Calculated properties

LaN3TaZr (P21/m)
functional: r2SCAN
ε″ (interband, 0.5 eV): 30
ε″ (interband, 0.75 eV): 21
ε″ (interband, 1 eV): 15
ε″ (interband, 1.25 eV): 14
ε″ (interband, 1.5 eV): 16
ε″ (interband, 2 eV): 8.9